DFT results

bixbyite In2O3 (Ia-3), Ag on In's site, on the 24d site with 6 O neighbours at a mean 2.19 Å / DD-RSH-CAM / distance from the Ag atom to its nearest neighbour, O (charge +2): 1.96 Å / displacement of the Ag atom from the lattice site (charge +2): 0.15 Å / distance from the Ag atom to its nearest neighbour, O (charge +1): 1.97 Å / displacement of the Ag atom from the lattice site (charge +1): 0.15 Å / distance from the Ag atom to its nearest neighbour, O (charge 0): 1.97 Å / displacement of the Ag atom from the lattice site (charge 0): 0.16 Å